First-principles data

| Formula | Theory | Interface energy [J/m²] |
|---|---|---|
| VSi2 contact to InGaAs2(110) | r2SCAN | 1.56 |
| WSi2 contact to InGaAs2(110) | r2SCAN | 1.90 |